First-principles data

Crystal & Symmetry & System & Functional & Remark & ΔH_f [eV/atom] \\
\hline
BaAu5 & P6/mmm, hexagonal & - & vdW-DF2 & - & -0.55 \\
NbVTi2Si4 & Pmmm, orthorhombic & - & GGA-PBEsol & - & -0.50 \\
Sc2InGaO6 & Cm, monoclinic & - & GGA-PBE & - & -2.51 \\
GaAlB2N4 & P1, triclinic & P1 order with 58% unlike pairs & GGA-PBE & doubtful: it includes the strain energy of another functional's geometry & -0.72 \\
TiGeSi2O8 & P3m1, trigonal & - & revTPSS & doubtful: it includes the strain energy of another functional's geometry & -2.42 \\
TiIr2NiSi4 & Pm & - & PET-OMat-S (machine-learned potential) & - & -0.40 \\
AlAg3 & Pm-3m & - & GGA-PBE & - & -0.05 \\
Ta2ZnSi & Pmmm, orthorhombic & - & SCAN & doubtful: it includes the strain energy of another functional's geometry & -0.08 \\